r²SCAN+rVV10 predicts that a (40-1) slab of monoclinic Ti3Te4 (space group C2/m, No. 12) (outermost layer a half-occupied layer of TiTe2, subsurface Ti) has a vacuum work function of 3.97 eV.

HSE06 gives interstitial Te in monoclinic HgZn2Te3 (space group Cc, No. 9) a trap level Et − Ev (+1/+2) of 0.14 eV, a trap depth Ec − Et (+1/+2) of 1.30 eV, a trap level Et − Ev (0/+1) of 0.24 eV and a trap depth Ec − Et (0/+1) of 1.19 eV.

r2SCAN gives the (011) surface of TbCoC2 (space group Amm2) (ending in half a plane of Tb over C) a vacuum work function of 2.44 eV.

r2SCAN predicts that a (112) slab of tetragonal Sr2AuGa7 (space group P4mm, No. 99) (outermost layer AuGa, subsurface Sr2Ga4) has a vacuum work function of 3.78 eV.